DFT results

[GGA-PBEsol] Mn substituting for Ru at the Σ5 (210)[001] symmetric tilt grain boundary in CsCl-type RuAl, one solute atom per 1.19 nm² (remark: not checked against measurements): segregation energy at the most stable site, relative to a substitutional site in bulk RuAl (negative = favorable segregation) = -0.65 eV
[GGA-PBEsol] Mn_Al substitutional defect at the RuAl(110)/Ti(0001) coincidence-lattice interface, one solute atom per 1.26 nm², matched at 10:18 surface cells, rotated by 5.3°, Ti strained by -2.2% and -4.2% (remark: not checked against measurements; an idealized interface, with no sites tried inside the Ti; a lower structure may exist; a lower, rearranged form isn't counted): segregation energy at the most stable site, relative to a substitutional site in bulk RuAl (negative = favorable segregation) = 0.02 eV